At the r2SCAN on HSE06 geometries level, the vacancy-sulfur pair (V(Ga)–S(N)) in Ga1 N1 (charge -1, spin 1/2, about C1 symmetry, nucleus: S with 3 Ga at 2.24 to 2.27 Å, part of the defect, 3.08 Å from the atom with the most spin) (remark: the isotropic part lacks core polarization) shows an isotropic hyperfine parameter a for ³³S of 13.4 MHz and a ³³S anisotropic hf interaction constant b (A_parallel = a_iso + 2b) of 2.43 MHz.